Computed values

HSE06 + SOC run on YInF6 (Fm-3m), holes finished: Seebeck coefficient α for a doping density of 1e+18/cm³ at 900 K = 927 uV/K, Seebeck coefficient α for a doping density of 1e+19/cm³ at 900 K = 728 uV/K, Seebeck coefficient α for a doping density of 1e+20/cm³ at 900 K = 530 uV/K, Seebeck coefficient α for a doping density of 1e+21/cm³ at 900 K = 332 uV/K
r²SCAN run on MnGaGe (P4/nmm), neutral Ge vacancy, Ge-rich (remark: ends as Ga on Ge's site beside a vacancy of Ga) finished: change in total magnetic moment = 0.0 Bohr magnetons
r²SCAN run on NbRuAu (Cmcm) finished: principal component of the electric field gradient at the gold site = -3.13 ×10²¹ V/m², asymmetry parameter of the electric field gradient at Au = 0.93, Au quadrupolar coupling constant CQ (absolute value) = 41.5 MHz, position of the highest-frequency peak in the gold NQR spectrum = 23.5 MHz
DD-RSH-CAM run on Ba2TiS4 (Pnma), Cl-on-S substitution (ClS), 4c (0.02, 0.25, 0.91) (remark: further charges may be stable) finished: (+1/0) donor level below the conduction band = 1.27 eV
r²SCAN run on Mg2ZrPd3 (P4/mmm) finished: shear modulus of elasticity = 34.3 GPa, E-modulus = 93.3 GPa, A^U = 2.8
r²SCAN run on Ce3AuS6 (Cmc21), 197Au Mössbauer spectrum finished: ΔEQ(Au) = -1.11 mm/s, principal component of the electric field gradient at the gold site = -10.2 ×10²¹ V/m², asymmetry parameter of the electric field gradient at Au = 0.39
HSE06 + SOC run on Al0.4375In0.5625P/AlAs heterostructure, pseudomorphic on Al0.4375In0.5625P(001) finished: ΔEc (AlAs relative to Al0.4375In0.5625P) = -0.149 eV
PBE0 run on monoclinic ZrO2 (P21/c), N on O's site next to Sr on Zr's site (remark: N_O–Sr_Zr(+5) may not be converged; the host may rearrange around Sr_Zr(0)) finished: E_bind (positive means attraction) for N_O (q = +5) + Sr_Zr (q = 0) → (N_O-Sr_Zr) (q = +5) = 1.13 eV